Task: estimate the PBEsol result for TaWMo2N4 [P3m1] (+1% uniaxial strain along [0001]).
Answer: lattice parameter a 2.843 Å, unit-cell parameter c 23.09 Å, mass density 12.59 g/cm3, mean NN distance 2.179 Å, shortest bond length from Mo to its first coordination sphere 2.160 Å and distance from Mo to its farthest first-shell neighbor 2.196 Å